Calculated properties

amorphous Al2O3 with 7.2 OH per nm², reaction O-H* + MoCp2H2 → O-MoH2(C5H5)* + CpH (MoCp2H2 = bis(cyclopentadienyl)dihydridomolybdenum), 1.11 nm² cell by r2SCAN+rVV10 (remark: one patch of a glass that a learned potential made; the slab has a lower form) -> d_Mo-O (new bond, product state) 1.80 Å
amorphous WO3 with 4.1 OH per nm² (a model of tungsten's native oxide), reaction O-H* + MoCp2H2 → O-MoH2(C5H5)* + CpH (MoCp2H2 = bis(cyclopentadienyl)dihydridomolybdenum), 1.46 nm² cell by r2SCAN+rVV10 (remark: one patch of a glass that a learned potential made) -> d_Mo-O (new bond, product state) 1.87 Å
model SiOCH: methylated a-SiO2, 2.8 Si-CH3 nm⁻², 1.4 OH nm⁻², reaction Mo(cht)(CO)3 → Mo(cht)(CO)2* + CO (Mo(cht)(CO)3 = tricarbonyl(cycloheptatriene)molybdenum), supercell area of 1.45 nm² by r2SCAN+rVV10 (remark: one patch of a glass that a learned potential made; the slab may have a lower form) -> d_Mo-O (new bond, product state) 2.30 Å
OH/NH-covered β-Si3N4(0001), with 6.0 OH nm⁻² and 6.0 NH nm⁻², reaction Mo(MeCp)(CO)2(NO) → Mo(MeCp)(CO)(NO)* + CO (Mo(MeCp)(CO)2(NO) = dicarbonyl(methylcyclopentadienyl)(nitrosyl)molybdenum), supercell area of 1.50 nm² by r2SCAN+rVV10 (remark: the slab has a lower form) -> d_Mo-O (new bond, product state) 2.23 Å